- Cd5HgTe6 (P3m1): MACE-MPA-0 (machine-learned potential) cell volume per atom 36.9 Å3/atom
- CuAu-ordered GaP<sub>0.5</sub>As<sub>0.5</sub> (#115): revTPSS computed E<sub>g</sub> 1.20 eV; vs measured: GaP0.5As0.5 (alloy, F-43m): band gap = 2.05 eV
- tetragonal SrPbZr<sub>2</sub>O<sub>6</sub> (#123): r2SCAN meta-GGA heat of formation -3.15 eV per atom
- 4H-SiC (P63mc): DFT (PBE) computed E<sub>g</sub> 2.23 eV; vs measured: band gap = 3.3 eV (4H)